Formula  Symmetry  Case  Method  Remark  Result
A15 Ti₃Ir  Pm3̄n  -  HSE06  -  density of states within about 0.2 eV of the Fermi level 0.817 states/eV per atom
Hf₂TiNbN₄  P3m1  -  MACE-MPA-0 (machine-learned potential)  -  elastic constant C44 145.5 GPa; Poisson's ratio (Hill average) 0.257; longitudinal speed of sound in a polycrystal 6.928 km/s; transverse speed of sound in a polycrystal 3.963 km/s; elastic Debye temperature 591.5 K
CaAl2Si2-type BaCd₂As₂  -  pressure: 0.5 GPa  LDA  -  volume 25.7 Å³/atom
VGe₂W₃  P4/mmm  -  HSE06  -  volume 14.9 Å³/atom
Ba6ZrS8  Fm-3m  -  vdW-DF3-opt1  -  energy of formation -2.17 eV/atom
MoS3  P63  -  SG4  -  calculated smallest direct gap 0.311 eV
MgSn₅  Cmmm  -  PBEsol  -  density 6.713 g/cm³; mean distance to the nearest neighbour 3.247 Å; lattice constant a 4.628 Å; lattice constant b 14.50 Å; lattice constant c 4.555 Å; mean distance from the Mg site to its 12 nearest neighbours 3.282 Å
Zn₄SeS₂Te  Cm  uniaxial strain ∥ [100]: +1.2%  HSE06  without LO-TO splitting  top optical phonon 290 cm-1
MoPtAl₂  P4/mmm  -  r2SCAN  without LO-TO splitting  top optical phonon 362 cm-1
Al₂S₂Se  Cc  constrained to the Ga₂S₂Se lattice  PBEsol+D3(BJ)  -  calculated smallest direct gap 2.777 eV
HgZn₃Se₃Te  R3m  -  HSE12  -  calculated smallest direct gap 1.358 eV
AgPN₂  I4̄2d  -  PBEsol  -  mean electron mass 0.45 m_e
Cd6Zn2SSe7  P3m1  -  MACE-MPA-0 (machine-learned potential)  without LO-TO splitting  top optical phonon 260 cm-1
PtPd₂Al  Fmmm  -  vdW-DF-cx  -  density of states within about 0.4 eV of the Fermi level 0.585 states/eV per atom
Ti10CdIn  C2/m  -  r2SCAN  -  lowest optical phonon at the zone centre (negative if imaginary) 71.07 cm⁻¹
Ni₄In₅Sn₃  P4̄3m  -  OFR2  doubtful  energy of mixing from NiSn2 and NiIn2 in the Fm-3m structure -25.14 meV/atom
RbKAuAs  P21/m  -  r2SCAN  without LO-TO splitting  top optical phonon 207 cm-1
BaLaCuO4  I4mm  -  r2SCAN  -  volume 14.0 Å³/atom
WTi3  Cmmm  -  HSE06  -  volume 16.6 Å³/atom
EuFCl  P4/nmm  -  HSE06  -  volume 20.0 Å³/atom
Cs₃TaO₂S₂  Imm2  -  r2SCAN  -  energy of formation -1.98 eV/atom
InTaO4  Cmmm  +3% biaxial strain in the (001) plane  r2SCAN  -  calculated smallest direct gap 2.785 eV
nickel gallium sulfide  C2/m  -4.5% [010] uniaxial strain, lateral dimensions fixed  optB88-vdW+U  -  largest spin moment on one atom 1.561 μB
AgAcPb₂Se₄  I4/mmm  -  PBEsol  -  mean electron mass 0.12 m_e
LuAuO₂  P6₃/mmc  constrained to the ScAuO₂ lattice  r2SCAN  -  calculated band gap 2.46 eV
PdPtIn₂  Immm  -  r2SCAN  -  volume 17.5 Å³/atom
CuLa₂N₂  I4/mmm  -  r2SCAN  -  density 7.054 g/cm³; mean distance to the nearest neighbour 2.080 Å; lattice constant a 3.786 Å; lattice constant c 12.13 Å; mean distance from the Cu site to its 2 nearest neighbours 1.880 Å
ScBiS₃  R3c  uniaxial strain ∥ [11̄00]: -0.8%  HSE06  -  lowest optical phonon at the zone centre (negative if imaginary) 46.32 cm⁻¹
CdThF₆  Fm3̄m  -  r2SCAN  -  density 4.297 g/cm³; mean distance to the nearest neighbour 2.224 Å; lattice constant a 8.915 Å; mean distance from the Cd site to its 6 nearest neighbours 2.223 Å
BaSrWAlO₆  F4̄3m  -  SG4  -  density of states within about 0.4 eV of the Fermi level 0.424 states/eV per atom; energy of mixing from Ba2WAlO6 and Sr2WAlO6 in the Fm-3m structure 6.330 meV/atom
Rb2Li2CaZnSe4  C222  -  MACE-MPA-0+D3(BJ) (machine-learned potential)  -  energy of formation -1.27 eV/atom
TaTi4CN4  P3m1  -  rSCAN  doubtful: it includes the strain energy of another functional's geometry  energy of formation -1.33 eV/atom